Ag2InGaO4 (#164), Sn-for-In substitution (Sn(In)) by r2SCAN with HSE06 band edges => ε(+/0) − Ev 1.70 eV, Ec − ε(+/0) 0.05 eV
Cd3BeS4 (#215), Li-for-Cd substitution (Li(Cd)) by r2SCAN with HSE06 band edges => ε(0/-) − Ev 0.50 eV, Ec − ε(0/-) 2.25 eV
zinc telluride (ZnTe), Mo in an interstitial position (Mo(i)) by DD-RSH-CAM => ε(3+/2+) − Ev 0.43 eV, Ec − ε(3+/2+) 2.37 eV, ε(2+/+) − Ev 1.06 eV, Ec − ε(2+/+) 1.75 eV, ε(+/0) − Ev 1.72 eV, Ec − ε(+/0) 1.08 eV
MgGaF5 (C2221), F vacancy, site 8c at 0.2 0.1 1.0 by r2SCAN with HSE06 band edges (remark: further charges may be stable) => ε(+/0) − Ev 6.20 eV, Ec − ε(+/0) 2.14 eV, ε(0/-) − Ev 6.42 eV, Ec − ε(0/-) 1.91 eV